Calculated properties

compound  symmetry  case  method  remark  result
HfTiSe2Te2  P3m1, No. 156  biaxial ε∥ = -1%, (0001) plane  DFT-r2SCAN  -  density of states within about 0.2 eV of the Fermi level 0.277 states/eV per atom
LaZrPd2Sb2  P-3m1, No. 164  -  BEEF-vdW  doubtful: the average over energy may be far from the value at the Fermi level itself, and can even change the other way  density of states within about 0.2 eV of the Fermi level 0.553 states/eV per atom
Ta4ZrRh  P4/mmm  -  HISS  -  density of states within about 0.2 eV of the Fermi level 0.725 states/eV per atom
vanadium monosulfide (VS)  P-6m2, No. 187  -  DFT-HSE06  -  density of states within about 0.2 eV of the Fermi level 0.484 states/eV per atom; mean Fermi velocity 6.001 10⁵ m/s
FeCuN  P4/nmm, No. 129  pressure: 12 GPa  DFT (LDA)  -  density of states within about 0.2 eV of the Fermi level 1.052 states/eV per atom; spin polarisation near the Fermi level -43.31 %; largest spin moment on one atom 1.759 μB
HfTiCu  I4mm  +3% uniaxial strain along [100]  DFT-r2SCAN  -  density of states within about 0.2 eV of the Fermi level 0.523 states/eV per atom; mean Fermi velocity 3.370 10⁵ m/s; energy relative to the unstrained cell 6.064 meV/atom; uniaxial stress, positive in tension 3.881 GPa
Nb2VMo  Fm-3m, No. 225  -  AM05  -  density of states within about 0.2 eV of the Fermi level 1.216 states/eV per atom; mean Fermi velocity 5.077 10⁵ m/s
3R-niobium disulphide  R3m, No. 160  [11-20]–[1-100] shear strain: +1.5%  GFN1-xTB (tight binding)  -  density of states within about 0.2 eV of the Fermi level 1.401 states/eV per atom; mean Fermi velocity 1.161 10⁵ m/s; energy relative to the unstrained cell 0.375 meV/atom; shear stress 0.492 GPa
NbZn2Al3  P4/mmm, No. 123  -  TM  doubtful: the cell isn't fully relaxed  density of states within about 0.2 eV of the Fermi level 0.339 states/eV per atom
CaLa2Ga3  P4/mmm, No. 123  uniaxially strained by +2.4% along [001]  WC  -  density of states within about 0.2 eV of the Fermi level 0.825 states/eV per atom
ScRu2Ga  Fm-3m, No. 225  keeping the ScCu2Ga lattice  DFT-PBEsol  -  density of states within about 0.2 eV of the Fermi level 1.116 states/eV per atom; mean Fermi velocity 3.399 10⁵ m/s; Drude plasma energy (mean over directions) 5.500 eV; resistivity times mean free path, ρλ (mean over directions) 6.426 10⁻¹⁶ Ω m²
Ca2Cu3Sn  R-3m  -  MS2  -  density of states within about 0.2 eV of the Fermi level 0.441 states/eV per atom
Nb2Co  I4/mcm  +3% biaxial strain in the (110) plane, other dimensions held  DFT-r2SCAN  -  density of states within about 0.2 eV of the Fermi level 0.959 states/eV per atom; energy relative to the unstrained cell 36.40 meV/atom; mean in-plane stress, positive in tension 11.68 GPa
AgAl3  Cmcm  -  r2SCAN+rVV10  -  density of states within about 0.2 eV of the Fermi level 0.351 states/eV per atom
Cu6InSb  P-6m2, No. 187  -  DFT-r2SCAN  -  density of states within about 0.2 eV of the Fermi level 0.291 states/eV per atom
AuPt2Zn  P4/mmm  -  MN12-SX  -  density of states within about 0.2 eV of the Fermi level 0.431 states/eV per atom; mean Fermi velocity 6.942 10⁵ m/s
C54 titanium digermanide  Fddd, No. 70  biaxial ε∥ = +1%, (001) plane  DFT (LDA)  -  density of states within about 0.2 eV of the Fermi level 0.341 states/eV per atom; energy relative to the unstrained cell 2.166 meV/atom; mean in-plane stress, positive in tension 2.409 GPa
Ga3AsBi2  P3m1, No. 156  -  DFT (LDA)  -  density of states within about 0.2 eV of the Fermi level 0.118 states/eV per atom
Heusler FeCo2Ge  Fm-3m  -  HSEsol  -  density of states within about 0.2 eV of the Fermi level 0.116 states/eV per atom; spin polarisation near the Fermi level 100 %; largest spin moment on one atom 3.291 μB
CaRhSi  P4/nmm, No. 129  -  optPBE-vdW  -  density of states within about 0.2 eV of the Fermi level 0.499 states/eV per atom
Zr2TaSiC4  P3m1, No. 156  biaxial ε∥ = +3%, (11-20) plane  DFT-PBEsol  -  density of states within about 0.2 eV of the Fermi level 0.400 states/eV per atom; energy relative to the unstrained cell 23.77 meV/atom; mean in-plane stress, positive in tension 8.948 GPa
Zr4N3  R-3m, No. 166  -  SOGGA  -  density of states within about 0.2 eV of the Fermi level 0.578 states/eV per atom
nickel digermanide (NiGe2)  Fm-3m, No. 225  -  GW (G0W0 from PBE)  -  density of states within about 0.2 eV of the Fermi level 0.382 states/eV per atom; mean Fermi velocity 6.146 10⁵ m/s
TiRuPtCu  Pmmm, No. 47  -  DFT-r2SCAN  -  density of states within about 0.2 eV of the Fermi level 0.883 states/eV per atom; mean Fermi velocity 2.720 10⁵ m/s; Drude plasma energy (mean over directions) 4.184 eV; resistivity times mean free path, ρλ (mean over directions) 10.07 10⁻¹⁶ Ω m²
Zr2PtPdSi2  P-6m2, No. 187  -  DFT-r2SCAN  doubtful: it relaxed to a cell whose proportions differ from the given one's by over 8%  density of states within about 0.2 eV of the Fermi level 0.556 states/eV per atom; shear modulus (Hill average) 61.92 GPa; Young's modulus (Hill average) 164.0 GPa; elastic constant C11 303.8 GPa; elastic constant C12 156.9 GPa; elastic constant C13 122.6 GPa
OsOI2  Immm  -  vdW-DF3-opt2  -  density of states within about 0.2 eV of the Fermi level 0.384 states/eV per atom; mean Fermi velocity 5.725 10⁵ m/s
MgLaNi2P2  P-3m1, No. 164  biaxial ε∥ = -1%, (11-20) plane  LAK  -  density of states within about 0.2 eV of the Fermi level 0.456 states/eV per atom
MgCd2Sn  P4/mmm  -  DFT-HSE06  -  density of states within about 0.2 eV of the Fermi level 0.353 states/eV per atom; shear modulus (Hill average) 12.02 GPa; Young's modulus (Hill average) 33.35 GPa; elastic constant C11 79.69 GPa; elastic constant C12 34.96 GPa; elastic constant C13 36.78 GPa
SrPtGe3  I4mm, No. 107  -  MS2  -  density of states within about 0.2 eV of the Fermi level 0.327 states/eV per atom
BaInAl  I4/mmm, No. 139  -  vdW-DF3-opt2  -  density of states within about 0.2 eV of the Fermi level 0.596 states/eV per atom; shear modulus (Hill average) 18.41 GPa; Young's modulus (Hill average) 45.43 GPa; elastic constant C11 48.75 GPa; elastic constant C12 24.13 GPa; elastic constant C13 13.86 GPa
SrCo2Sn2  I4/mmm, No. 139  -  DFT (LDA)  -  density of states within about 0.2 eV of the Fermi level 0.823 states/eV per atom
B5N4Sb  Imm2, No. 44  keeping the B5N4As lattice  N12  doubtful: it relaxed to a cell whose proportions differ from the given one's by over 8%  density of states within about 0.2 eV of the Fermi level 0.106 states/eV per atom